La2SnO (P4/nmm) by TM => near-Fermi-level density of states (DOS, window half-width ≈ 0.2 eV) 0.255 states/eV per atom
MgNbZn$_{2}$ intermetallic (P4/mmm) by DFT (PBEsol) => near-Fermi-level density of states (DOS, window half-width ≈ 0.2 eV) 0.318 states/eV per atom, mean carrier speed at the Fermi energy 5.715 10⁵ m/s, shear modulus (VRH average) 54.07 GPa, VRH Young's modulus 137.3 GPa, second-order elastic constant C$_{11}$ 181.0 GPa, second-order elastic constant C$_{12}$ 51.36 GPa
Ba$_{8}$La intermetallic (I4/mmm) by r²SCAN+SOC => near-Fermi-level density of states (DOS, window half-width ≈ 0.2 eV) 1.674 states/eV per atom
barium silver silicide Ba$_{2}$AgSi (R3m), (11$\bar{2}$0) face, 9.1 Å film by r2SCAN meta-GGA => near-Fermi-level density of states (DOS, window half-width ≈ 0.2 eV) 0.619 states/eV per atom
HfTaS₂Se₂ (Cm), nanosheet, 1 layer by HSE06+D3(BJ) => near-Fermi-level density of states (DOS, window half-width ≈ 0.2 eV) 0.312 states/eV per atom
tungsten tin sulfide WSnS$_{4}$ (Pmmn), 2D sheet, 4 layers by optB86b-vdW => near-Fermi-level density of states (DOS, window half-width ≈ 0.2 eV) 0.327 states/eV per atom
Cr$_{4}$Ni intermetallic (Fmmm), (010) face, 7.7 Å film by N12 => near-Fermi-level density of states (DOS, window half-width ≈ 0.2 eV) 1.270 states/eV per atom
α-Nb$_{3}$Br$_{8}$, 2D sheet, 1 layer by r²SCAN+D3(BJ) => near-Fermi-level density of states (DOS, window half-width ≈ 0.2 eV) 0.507 states/eV per atom
palladium bismuth selenide PdBiSe (P2$_{1}$3), (001) face, 12.8 Å film by MGGAC => near-Fermi-level density of states (DOS, window half-width ≈ 0.2 eV) 0.347 states/eV per atom
PtAuAgZn (P4mm), (110) surface, 8.1 Å film by optB88-vdW (remark: doubtful) => near-Fermi-level density of states (DOS, window half-width ≈ 0.2 eV) 0.352 states/eV per atom
ordered Mg$_{0.5}$Zn$_{2.5}$Hf$_{2}$ (110) surface (P4/mmm), 4.6 Å film by HSE06 hybrid DFT => near-Fermi-level density of states (DOS, window half-width ≈ 0.2 eV) 0.583 states/eV per atom
Fe$_{6}$SiGe$_{2}$ (10$\bar{1}$0) surface (P$\bar{6}$2m), 11.2 Å film by r2SCAN meta-GGA => near-Fermi-level density of states (DOS, window half-width ≈ 0.2 eV) 0.559 states/eV per atom, spin polarization near the Fermi level -47.34 %, largest atomic spin magnetic moment 2.868 Bohr magnetons
yttrium hafnium zirconium nitride YHf$_{2}$Zr$_{3}$N$_{6}$ (C2/m), (100) face, 20.6 Å film by DFT (PBEsol) => near-Fermi-level density of states (DOS, window half-width ≈ 0.2 eV) 0.305 states/eV per atom
Tl₂WBr₆(101) surface (I4/m), 11.7 Å film by DFT (PBEsol) => near-Fermi-level density of states (DOS, window half-width ≈ 0.2 eV) 1.123 states/eV per atom
CaCu2Si (P63/mmc) by MGGAC => near-Fermi-level density of states (DOS, window half-width ≈ 0.2 eV) 0.320 states/eV per atom
FeCoPt intermetallic (I4mm), (100) face, 4.0 Å film by MS0 => near-Fermi-level density of states (DOS, window half-width ≈ 0.2 eV) 0.802 states/eV per atom, spin polarization near the Fermi level -48.38 %, largest atomic spin magnetic moment 3.137 Bohr magnetons
strontium calcium indium germanide SrCa$_{2}$In$_{2}$Ge (Cmcm), (010) face, 11.7 Å film by DFT (PBEsol) => near-Fermi-level density of states (DOS, window half-width ≈ 0.2 eV) 0.450 states/eV per atom
TiNb (I4/mmm), (110) surface, 14.7 Å film by r2SCAN meta-GGA => near-Fermi-level density of states (DOS, window half-width ≈ 0.2 eV) 1.520 states/eV per atom
calcium nickel silver germanide CaNiAgGe (P4/nmm), (100) face, 7.9 Å film by r2SCAN meta-GGA => near-Fermi-level density of states (DOS, window half-width ≈ 0.2 eV) 0.389 states/eV per atom
VPd2Au (R3m), (11-20) surface, 6.9 Å film by HSE06 hybrid DFT => near-Fermi-level density of states (DOS, window half-width ≈ 0.2 eV) 0.407 states/eV per atom
YCuP (I41md), (110) surface, 6.9 Å film by mTASK => near-Fermi-level density of states (DOS, window half-width ≈ 0.2 eV) 0.386 states/eV per atom
ZrRhAg$_{2}$ intermetallic (I4/mmm), (100) face, 7.6 Å film by r2SCAN meta-GGA => near-Fermi-level density of states (DOS, window half-width ≈ 0.2 eV) 0.508 states/eV per atom
yttrium nickel aluminum germanide Y$_{3}$NiAl$_{3}$Ge$_{2}$ (P$\bar{6}$2m), (10$\bar{1}$0) face, 17.9 Å film by GAM => near-Fermi-level density of states (DOS, window half-width ≈ 0.2 eV) 0.430 states/eV per atom
La$_{5}$PtZn$_{4}$ intermetallic (P4/mmm), (110) face, 10.5 Å film by HSE06 hybrid DFT => near-Fermi-level density of states (DOS, window half-width ≈ 0.2 eV) 0.651 states/eV per atom